rhombohedral Mn₄Fe₃Al(112̄0) [R3̄m, rhombohedral] by r²SCAN -> surface energy per unit area 1.97 J/m²
Ag2CO3 [P21/m], (100) surface by r²SCAN -> surface energy per unit area 0.34 J/m²
K5BrCl4 [R-3m], (10-17) surface by r²SCAN -> surface energy per unit area 0.20 J/m²
ScB12 [Fm-3m], (311) surface by r2SCAN+rVV10 -> surface energy per unit area 3.15 J/m²
cubic Ti₃SnB(100) [Pm3̄m, cubic] by r²SCAN -> surface energy per unit area 1.85 J/m²
high-temperature clinoenstatite (MgSiO3) [C2/c], (110) surface by r²SCAN -> surface energy per unit area 1.05 J/m²
Cu5Zn8 [I-43m], (211) surface by r²SCAN -> surface energy per unit area 1.49 J/m²
Lu2Sn2O7 [Fd-3m], (111) surface by r2SCAN+rVV10 (remark: may be polar) -> surface energy per unit area 1.76 J/m²
tetragonal ordered Hf₀.₈Zr₀.₂C(310) [I4/m, tetragonal] by r²SCAN -> surface energy per unit area 1.84 J/m²
tetragonal Ag₁₆ScGa₇B₈Se₃₂(110) [I4̄, tetragonal] by r²SCAN -> surface energy per unit area 0.29 J/m²
triclinic Pr₁₂Si₅Se₂₈(101) [P1, triclinic] by r2SCAN+rVV10 -> surface energy per unit area 0.67 J/m²
orthorhombic TlHgCl₃(101) [Pnma, orthorhombic] by r2SCAN+rVV10 -> surface energy per unit area 0.32 J/m²
cubic LaIn₃(211) [Pm3̄m, cubic] by r²SCAN -> surface energy per unit area 0.67 J/m²
tetragonal Ag₂HgSiO₄(100) [I4̄, tetragonal] by r²SCAN (remark: perhaps lowered by a distortion) -> surface energy per unit area 0.43 J/m²
monoclinic ordered AgGaTe₁.₅S₀.₅(301̄) [C2, monoclinic] by r2SCAN+rVV10 -> surface energy per unit area 0.46 J/m²
Sc3CdC2 [P63/mmc], (0001) surface by r²SCAN -> surface energy per unit area 0.70 J/m²